Crystal; Symmetry; Method; Remark; Result; measured
cubic perovskite strontium germanate; -; r²SCAN; -; "crystal density 6.29 g/cm³; E_hull (compound itself excluded from the hull) 84 meV atom⁻¹; cohesion energy 5.28 eV/atom"; SrGeO3 (triclinic, P-1): density 4.47 g/cm³ (direct density measurement)
lutetium oxyhydride; F4̄3m; the Bethe-Salpeter equation (on r2SCAN's bands); -; "lowest singlet exciton binding energy from the Bethe–Salpeter equation 0.686 eV; splitting between the lowest singlet and the first non-dark singlet 0.000 meV"; -
ScTiMoN; R3m; r²SCAN; the magnetic order is undecided; "largest atom-resolved magnetic moment 0.09 μB; saturation magnetisation μ_0M_s 0.09 T; magnitude of the spin polarization at the Fermi level 11 %; min(E_non-FM) − EFM 2 meV per magnetic atom"; -
Cs₃Cd₂Cl₇; I4/mmm; HSE06; -; calculated smallest direct band-gap energy Eg,dir 4.40 eV; -